- RhAsS in P2₁3, no. 198: DFT-r2SCAN E(VB) − E(VB−1) 0.00 eV
- rubidium indium sulfide RbIn₅S₈ in C2/m, no. 12: DFT-r2SCAN E(VB) − E(VB−1) 0.10 eV
- cesium rubidium indium chloride Cs₃Rb₂InCl₆ in C2/m, no. 12: r2SCAN+rVV10 E(VB) − E(VB−1) 1.54 eV
- C₉H₁₁FN₆O₂ in P1̄, no. 2: r2SCAN+rVV10 E(VB) − E(VB−1) 0.03 eV
- Ba4GeBr4 in C2/m: r2SCAN+rVV10 E(VB) − E(VB−1) 0.17 eV
- La₂SiO₄Se in Pbcm, no. 57: DFT-r2SCAN E(VB) − E(VB−1) 0.00 eV
- yttrium zirconium oxide Y₂Zr₂₄O₅₁ in Pmm2, no. 25: DFT-r2SCAN E(VB) − E(VB−1) 0.01 eV
- cesium sodium lithium fluoride CsNa₂LiF₄ in Cmcm, no. 63: DFT-r2SCAN E(VB) − E(VB−1) 0.02 eV
- SrAs₂O₆ in C2/c, no. 15: DFT-r2SCAN E(VB) − E(VB−1) 0.49 eV
- calcium cadmium tin chloride Ca₂CdSnCl₈ in P2/m, no. 10: r2SCAN+rVV10 E(VB) − E(VB−1) 1.43 eV
- H in P63/mmc: r2SCAN+rVV10 E(VB) − E(VB−1) 0.32 eV
- BaPb2Te3 in Immm: r2SCAN+rVV10 E(VB) − E(VB−1) 0.15 eV